Simulation summary

PET-OMat-S (machine-learned potential) predicts that TaTiWC3 (I4mm, no. 107) has an incompressibility of 317 GPa.
r²SCAN predicts that Sr2Mn7F18 (P-1, no. 2) has a maximum atom-resolved spin moment of 4.620 μB.
PBE predicts that Cu2InAlO4 (P2/m, no. 10) has a computed direct gap E_g,dir of 1.189 eV.
PBEsol gives CuAu-ordered AlGaN2 (P-4m2) (remark: without LO-TO splitting) a maximum zone-center phonon frequency (no LO-TO splitting) of 687 cm⁻¹.
PBE gives CdPb3TeSe3 (Cm, no. 8) a volume per atom of 31.2 Å^3/atom.
PBE predicts that fcc Cu has an average DOS within approximately ±0.2 eV of the Fermi level of 0.304 states/eV per atom, an average v_F of 10.89 10⁵ m/s, a polycrystalline shear modulus in the Voigt-Reuss-Hill approximation of 50.64 GPa, an E_Hill of 135.8 GPa, a C11 of 176.6 GPa and a C12 of 124.4 GPa. In the lab, it shows a shear modulus of 46 GPa (fcc), a Young's modulus of 117 GPa (bulk material), a C11 of 171 GPa (single crystal, 298 K) and a C12 of 123.9 GPa (single crystal, 298 K).
optB88-vdW predicts that PtPdGeSi (P2_1/m, no. 11) (+1% biaxial strain in the (100) plane) has a volume per atom of 16.6 Å^3/atom.
rev-vdW-DF2 predicts that FeNbO2Se2 (P2/m) (no spin) has an a of 5.246 Å, a cell length b of 3.082 Å, a unit-cell parameter c of 5.816 Å, a mass density of 6.005 g/cm^3 and a ⟨d_NN⟩ of 2.129 Å.
HSE06 predicts that a sheet of WS2 (+1% biaxial strain in its plane) has a computed direct gap E_g,dir of 2.145 eV.
PBE gives Ca2TiSnO6 (P4/mmm, no. 123) (remark: doubtful) a m_e* of 0.67 m_e.
r²SCAN predicts that Mo3Sb7 (Im-3m, no. 229) has a volume per atom of 22.3 Å^3/atom.
PBE+D3 predicts that CaAg (Cmcm) (+1% biaxial strain in the (001) plane, other dimensions held) has a computed band gap of 0.00 eV.
AM05 predicts that Ti2MoN3 (Immm) has a volume per atom of 9.5 Å^3/atom.
rev-vdW-DF2 predicts that a two-dimensional (2D) nanosheet of GeSSe (on the lattice of SnSSe) has a computed band gap of 0.42 eV.
PBE0@PBE gives anti-Ruddlesden–Popper Ca4Bi2O a computed direct gap E_g,dir of 2.592 eV.
r²SCAN gives Rb2AgInCl6 double perovskite (-0.5% biaxial strain in the (001) plane) a volume per atom of 28.0 Å^3/atom.
PBE predicts that SrAl2HfO6 (P4/mmm, no. 123) (at 6 GPa) has a m_e* of 0.57 m_e.
HSE06@PBE gives InGa2AlO6 (R3, no. 146) (+3% uniaxial strain along [0001]) a computed band gap of 4.21 eV.
PET-OMAD-S (machine-learned potential) gives PbSi2Ge3 (Cm, no. 8) (remark: without LO-TO splitting) a maximum zone-center phonon frequency (no LO-TO splitting) of 375 cm⁻¹.
AM05 gives NbSi (Cmmm, no. 65) an average DOS within approximately ±0.2 eV of the Fermi level of 0.511 states/eV per atom and an average v_F of 7.357 10⁵ m/s.
HSE06@PBE predicts that In2GaAlS6 (P-6m2, no. 187) has a computed direct gap E_g,dir of 1.035 eV.
PBE+D3(BJ) predicts that InS (P6_3/mmc, no. 194) (at 2 GPa) has an a of 3.825 Å, a unit-cell parameter c of 15.73 Å, a mass density of 4.892 g/cm^3, a ⟨d_NN⟩ of 2.513 Å and an average nearest-neighbor distance at the 3-coordinate S site of 2.513 Å. In the lab, InS (Pnnm) at ambient pressure shows a density of 5.18 g/cm³.
MS2 predicts that AgAsSe2 (R-3m, no. 166) has an average DOS within approximately ±0.2 eV of the Fermi level of 0.110 states/eV per atom.
PBEsol predicts that HfZrN2 (P-6m2, no. 187) (-1% uniaxial strain along [0001]) has a volume per atom of 11.5 Å^3/atom.
PBE predicts that Ba2Ta2O7 (Fd-3m, no. 227) has a volume per atom of 15.0 Å^3/atom.
r²SCAN gives Na2MnP2O8 (P4bm, no. 100) a magnetic moment of 0.23 μB/atom.
SevenNet-l3i5 (machine-learned potential) predicts that L1₀-ordered AuAg has a lowest ω_opt(Γ) (< 0 if imaginary) of 92.45 cm⁻¹.
PBE gives ScInN2 (P4/mmm) (+3.6% uniaxial strain along [110]) an a of 3.292 Å, a unit-cell parameter c of 4.597 Å, a mass density of 6.263 g/cm^3, a ⟨d_NN⟩ of 2.277 Å, a shortest bond length from N to its first coordination sphere of 2.277 Å and a longest N bond length in the first coordination shell of 2.378 Å.
PBE gives TlInBi2F8 (Cm, no. 8) an a of 8.057 Å, a cell length b of 8.122 Å, a unit-cell parameter c of 8.198 Å, a mass density of 5.504 g/cm^3, a ⟨d_NN⟩ of 2.299 Å and a β angle of the conventional unit cell of 90.15 degrees.
LDA predicts that Ni (Fd-3m) (remark: doubtful) has an average DOS within approximately ±0.2 eV of the Fermi level of 2.039 states/eV per atom.
PET-MAD-S 1.6 (machine-learned potential) gives CdSnSeTe (P4/mmm, no. 123) a C44 of 17.40 GPa, a Poisson's ratio (Voigt–Reuss–Hill average) of 0.282, a polycrystalline P-wave velocity of 3.587 km/s, a v_t (polycrystal) of 1.977 km/s and a Debye temperature (elastic) of 216.8 K.
PBE+U gives Li2Cr6AgO12 (P-3, no. 147) a magnetic moment of 0.71 μB/atom.